Calculated properties

rhombohedral KLa12Sn2VO24 in #146 by r²SCAN => mass per unit volume 5.67 g/cm³, E_compound − E_competing phases 115 meV per atom, cohesive energy per atom 6.41 eV/atom
tetragonal NaBaSnTaO6 in #129 by r²SCAN => mass per unit volume 6.99 g/cm³, E_compound − E_competing phases 17 meV per atom, cohesive energy per atom 5.80 eV/atom
Be2InPN4 in I-42m by r2SCAN+rVV10 => mass per unit volume 4.90 g/cm³, E_compound − E_competing phases 67 meV per atom, cohesive energy per atom 5.04 eV/atom
FeTaO4 in P2/c by r2SCAN+U => mass per unit volume 7.61 g/cm³, E_compound − E_competing phases -19 meV per atom
monoclinic ordered In7Hf3.5Zr6.5N15 in #6 by r²SCAN => mass per unit volume 7.58 g/cm³, E_compound − E_competing phases 36 meV per atom, cohesive energy per atom 5.93 eV/atom, electronic density of states at the Fermi level N(EF) 0.08 per eV per atom
trigonal Ti7S13 in #150 by r2SCAN+rVV10 => mass per unit volume 2.89 g/cm³, cohesive energy per atom 5.20 eV/atom, electronic density of states at the Fermi level N(EF) 0.301 per eV per atom
rhombohedral ordered Hf0.25Ti0.75C in #166 by r²SCAN => mass per unit volume 7.15 g/cm³, E_compound − E_competing phases 38 meV per atom, cohesive energy per atom 7.33 eV/atom, electronic density of states at the Fermi level N(EF) 0.13 per eV per atom
triclinic AgAsS2 in #2, NSP calculation by r2SCAN+rVV10 => mass per unit volume 4.61 g/cm³, cohesive energy per atom 3.24 eV/atom; vs measured: AgAsS2 (smithite, C2/c): density 4.88 g/cm³ (directly measured on mineral)
full-Heusler Na2TlSb by r2SCAN+rVV10 => mass per unit volume 5.91 g/cm³, E_compound − E_competing phases 8 meV per atom, cohesive energy per atom 2.26 eV/atom
monoclinic PtRhO4 in #10 by r²SCAN => mass per unit volume 9.48 g/cm³, E_compound − E_competing phases 11 meV per atom, cohesive energy per atom 4.53 eV/atom, electronic density of states at the Fermi level N(EF) 0.37 per eV per atom
orthorhombic SrTm2O4 in #63 by r²SCAN => mass per unit volume 8.18 g/cm³, E_compound − E_competing phases 36 meV per atom
tetragonal Ca12Si3O16(OH)4 in #112 by PBEsol => mass per unit volume 3.16 g/cm³
orthorhombic W3TcSi8 in #63 by r²SCAN => mass per unit volume 9.10 g/cm³, E_compound − E_competing phases 31 meV per atom, cohesive energy per atom 5.96 eV/atom, electronic density of states at the Fermi level N(EF) 0.18 per eV per atom
monoclinic Li4BaCa2Si2N6 in #12 by r²SCAN => mass per unit volume 3.62 g/cm³, E_compound − E_competing phases 10 meV per atom, cohesive energy per atom 4.47 eV/atom
trigonal Sc3Pb2N2 in #164 by r2SCAN+rVV10 => mass per unit volume 7.85 g/cm³, cohesive energy per atom 5.42 eV/atom, electronic density of states at the Fermi level N(EF) 0.215 per eV per atom
cubic Y6Cu23 in #225 by r²SCAN => mass per unit volume 7.55 g/cm³, E_compound − E_competing phases 25 meV per atom, cohesive energy per atom 4.12 eV/atom, electronic density of states at the Fermi level N(EF) 0.56 per eV per atom